Computed values

epsilon-NTa (P6̄2m, hexagonal), (101̄1)-oriented surface, d_slab = 4.9 Å; GGA-PBE; WF: 4.00 eV; vs lab value: NTa (phase not stated): work function = 4.3 eV (film, approximate, gate metal)